Crystal  Symmetry  Case  Theory  Result
CsAsOF4  P2_1/c, no. 14  -  r2SCAN+rVV10  mean atomic volume 16.1 Å³/atom
β-PtO2  Pnnm  temperature: 600, doping: 21  a constant relaxation time in r2SCAN with spin-orbit coupling  thermoelectric power for 10²¹ electrons/cm³ at 600 K assuming a constant relaxation time -237 uV/K; S (p-type, 10²¹ cm⁻³, 600 K, constant τ) 226 uV/K